First-principles data

## Ca2MgN2 (P21/c)
r2SCAN+SOC results
valence-band spin-splitting energy: 0.00 meV
k-linear spin-splitting coefficient of the valence band: 0.00 eV Å
spin-orbit-induced spin splitting in the conduction band: 0.00 meV
SOC-induced spin-splitting parameter α (conduction band): 0.00 eV Å

## AgCo(SeO3)2 (Pna21)
r2SCAN+SOC results
valence-band spin-splitting energy: 0.00 meV
spin-orbit-induced spin splitting in the conduction band: 0.00 meV

## C11H10BrNO2 (P21)
r2SCAN+SOC results
valence-band spin-splitting energy: 1 meV
spin-orbit-induced spin splitting in the conduction band: 0.00 meV

## C18H48Ge5 (R3)
r2SCAN+SOC results
valence-band spin-splitting energy: 32 meV
spin-orbit-induced spin splitting in the conduction band: 0.00 meV

## vanadium pentoxide (C2/m)
r2SCAN+SOC results
valence-band spin-splitting energy: 0.00 meV
k-linear spin-splitting coefficient of the valence band: 0.00 eV Å
spin-orbit-induced spin splitting in the conduction band: 0.00 meV
SOC-induced spin-splitting parameter α (conduction band): 0.00 eV Å

## C10H10N4O2 (C2/c)
r2SCAN+SOC results
valence-band spin-splitting energy: 0.00 meV
k-linear spin-splitting coefficient of the valence band: 0.00 eV Å
spin-orbit-induced spin splitting in the conduction band: 0.00 meV
SOC-induced spin-splitting parameter α (conduction band): 0.00 eV Å

## hexagonal tungsten bronze-type aluminum fluoride
r2SCAN+SOC results
valence-band spin-splitting energy: 0.00 meV
k-linear spin-splitting coefficient of the valence band: 0.00 eV Å
spin-orbit-induced spin splitting in the conduction band: 0.00 meV
SOC-induced spin-splitting parameter α (conduction band): 0.00 eV Å

## CuIn5Se4S4 (P-42m)
r2SCAN+SOC results
valence-band spin-splitting energy: 0.00 meV
k-linear spin-splitting coefficient of the valence band: 0.07 eV Å
spin-orbit-induced spin splitting in the conduction band: 0.00 meV
SOC-induced spin-splitting parameter α (conduction band): 0.09 eV Å

## Mg2Al4Si5O18 (Cccm)
r2SCAN+SOC results
valence-band spin-splitting energy: 0.00 meV
k-linear spin-splitting coefficient of the valence band: 0.00 eV Å
spin-orbit-induced spin splitting in the conduction band: 0.00 meV
SOC-induced spin-splitting parameter α (conduction band): 0.00 eV Å

## ordered Hf0.5Zr0.5O2 (I41md)
r2SCAN+SOC results
valence-band spin-splitting energy: 0.00 meV
spin-orbit-induced spin splitting in the conduction band: 0.00 meV

## lithium lanthanum orthosilicate (P21/c)
r2SCAN+SOC results
valence-band spin-splitting energy: 0.00 meV
k-linear spin-splitting coefficient of the valence band: 0.00 eV Å
spin-orbit-induced spin splitting in the conduction band: 0.00 meV
SOC-induced spin-splitting parameter α (conduction band): 0.00 eV Å

## BaMgSe2 (Pnma)
r2SCAN+SOC results
valence-band spin-splitting energy: 0.00 meV
k-linear spin-splitting coefficient of the valence band: 0.00 eV Å
spin-orbit-induced spin splitting in the conduction band: 0.00 meV
SOC-induced spin-splitting parameter α (conduction band): 0.00 eV Å

## HgTcO4Cl (C2/m)
r2SCAN+SOC results
valence-band spin-splitting energy: 0.00 meV
k-linear spin-splitting coefficient of the valence band: 0.00 eV Å
spin-orbit-induced spin splitting in the conduction band: 0.00 meV
SOC-induced spin-splitting parameter α (conduction band): 0.00 eV Å

## C6N3S2F8 (P-1)
r2SCAN+SOC results
valence-band spin-splitting energy: 0.00 meV
k-linear spin-splitting coefficient of the valence band: 0.00 eV Å
spin-orbit-induced spin splitting in the conduction band: 0.00 meV
SOC-induced spin-splitting parameter α (conduction band): 0.00 eV Å

## NaAcNbN3 (C2/c)
r2SCAN+SOC results
valence-band spin-splitting energy: 0.00 meV
k-linear spin-splitting coefficient of the valence band: 0.00 eV Å
spin-orbit-induced spin splitting in the conduction band: 0.00 meV
SOC-induced spin-splitting parameter α (conduction band): 0.00 eV Å

## RaCO3 (Pnma)
r2SCAN+SOC results
valence-band spin-splitting energy: 0.00 meV
k-linear spin-splitting coefficient of the valence band: 0.00 eV Å
spin-orbit-induced spin splitting in the conduction band: 0.00 meV
SOC-induced spin-splitting parameter α (conduction band): 0.00 eV Å

## Rb3Tl3SrBr8 (R-3m)
r2SCAN+SOC results
valence-band spin-splitting energy: 0.00 meV
k-linear spin-splitting coefficient of the valence band: 0.00 eV Å
spin-orbit-induced spin splitting in the conduction band: 0.00 meV
SOC-induced spin-splitting parameter α (conduction band): 0.00 eV Å

## KAgYCl5 (C2/c)
r2SCAN+SOC results
valence-band spin-splitting energy: 0.00 meV
k-linear spin-splitting coefficient of the valence band: 0.00 eV Å
spin-orbit-induced spin splitting in the conduction band: 0.00 meV
SOC-induced spin-splitting parameter α (conduction band): 0.00 eV Å

## Li2LaBiSe4 (P2/m)
r2SCAN+SOC results
valence-band spin-splitting energy: 0.00 meV
k-linear spin-splitting coefficient of the valence band: 0.00 eV Å
spin-orbit-induced spin splitting in the conduction band: 0.00 meV
SOC-induced spin-splitting parameter α (conduction band): 0.00 eV Å

## Ba4Pd3O9 (P1)
r2SCAN+SOC results
valence-band spin-splitting energy: 13 meV
k-linear spin-splitting coefficient of the valence band: 0.06 eV Å
spin-orbit-induced spin splitting in the conduction band: 0.00 meV

## Cs2H6TeO6Cl2 (P21/c)
r2SCAN+SOC results
valence-band spin-splitting energy: 0.00 meV
k-linear spin-splitting coefficient of the valence band: 0.00 eV Å
spin-orbit-induced spin splitting in the conduction band: 0.00 meV
SOC-induced spin-splitting parameter α (conduction band): 0.00 eV Å

## Li3AlAs2 (Ibam)
r2SCAN+SOC results
valence-band spin-splitting energy: 0.00 meV
k-linear spin-splitting coefficient of the valence band: 0.00 eV Å
spin-orbit-induced spin splitting in the conduction band: 0.00 meV
SOC-induced spin-splitting parameter α (conduction band): 0.00 eV Å

## RbTlY2S4 (P-6m2)
r2SCAN+SOC results
valence-band spin-splitting energy: 0.00 meV
spin-orbit-induced spin splitting in the conduction band: 600 meV

## Zn2B2O5 (P-1)
r2SCAN+SOC results
valence-band spin-splitting energy: 0.00 meV
k-linear spin-splitting coefficient of the valence band: 0.00 eV Å
spin-orbit-induced spin splitting in the conduction band: 0.00 meV
SOC-induced spin-splitting parameter α (conduction band): 0.00 eV Å